| crystal | space group | theory | cohesive energy [eV per atom] |
|---|---|---|---|
| Ga3Rh5O12 | R3 | DFT (r2SCAN) | 4.80 |